Computed values

Within SevenNet-0 (machine-learned potential), Rh2CdPb2Ge (Fmm2) (remark: doubtful: the cell and its end members may not have kept one structure) is found to have an E_mix (ref. Rh₂CdPb₃ and Rh₂CdGe₃, both Fmm2) of 56.77 meV per atom.